DFT results

Mo(110)-(2×1) with 0.5 ML of O in threefold hollow sites, Cl atom (bonded to 3 Mo of the surface) of reacted SiH2Cl2 (split into ClH2Si (on O) and Cl (on Mo)), coverage 0.89 per nm² | r²SCAN+rVV10 (remark: other products may be lower) | shortest Cl–Mo bond length to the surface 2.48 Å | longest Cl–Mo bond length to the surface 2.68 Å | perpendicular height above the outermost heavy atom of the adsorbate-free substrate 0.9 Å